Simulation summary

Rb<sub>2</sub>PdP<sub>2</sub> [Cmcm], element: Rb
functional: r2SCAN+rVV10, harmonic
r2SCAN+vdW rms vibrational amplitude of Rb per Cartesian direction at 298 K: 0.156 Å